DFT results

HfTi3Ge2Si6 (P2, No. 3), +0.75% biaxial strain in the (001) plane | PBE | lattice constant a 4.968 Å | lattice constant b 8.532 Å | lattice constant c 5.024 Å | density 5.702 g/cm³ | mean distance to the nearest neighbour 2.600 Å | shortest distance from Si to its first shell of neighbours 2.577 Å
PbSiAs2, free-standing 2D crystal | PBEsol | lattice constant a 3.882 Å | mean distance to the nearest neighbour 2.452 Å | height between the outermost atoms 4.848 Å